Computed values

Within PET-OMAD-S (machine-learned potential), La3Rh4Ge4 in Immm (+3% (001) biaxial strain, out-of-plane dimension fixed) is found to have an energy relative to the unstrained cell of 24.61 meV/atom and a mean in-plane stress, positive in tension of 6.210 GPa.